DFT results

With r2SCAN, we obtain for SrLaGe3 (strontium lanthanum germanide) (space group Cmcm) a La quadrupolar coupling magnitude of 22.8 MHz and a highest zero-field quadrupole resonance frequency of the La nuclei of 4.87 MHz.